When a pair made of a B dopant on a Si site and a P dopant on a Si site in quartz (SiO2) [P3221] (charge -1, spin 1/2, about C1 symmetry, nucleus: O with 1 Si at 1.60 Å and 1 P at 1.75 Å, 1.75 Å from the atom with the most spin) is calculated with PBEsol on HSE06 geometries (remark: this charge is never the stable one), the Fermi contact hyperfine coupling a_iso of ¹⁷O is -178 MHz, the oxygen-17 anisotropic hyperfine constant b, defined by A∥ = a + 2b is -26.3 MHz, the oxygen-17 quadrupole coupling constant (QCC) is -5.92 MHz and the Voronoi spin population of the atom is 0.178 electrons.
When a C dopant on an O site in monoclinic HfO2 (charge +3, spin 1/2, on the O site with 3 Hf at a mean 2.08 Å, about C1 symmetry, nucleus: O with 1 C at 1.38 Å and 2 Hf at 2.20 Å, 1.38 Å from the atom with the most spin) is calculated with PBEsol on HSE06 geometries, the Fermi contact hyperfine coupling a_iso of ¹⁷O is -4.65 MHz, the oxygen-17 anisotropic hyperfine constant b, defined by A∥ = a + 2b is -18.6 MHz, the oxygen-17 quadrupole coupling constant (QCC) is -6.82 MHz and the Voronoi spin population of the atom is 0.114 electrons.